First-principles data

Task: estimate the r²SCAN+rVV10 result for Pa1 Se3 Tl1 [R-3, no. 148].
Answer: Pa–Se nearest-neighbor distance 2.76 Å and Tl–Se nearest-neighbor distance 3.16 Å

Task: estimate the r²SCAN+rVV10 result for Ba3 Sb1 [Pnma, no. 62].
Answer: ΔH<sub>f</sub> -0.80 eV/atom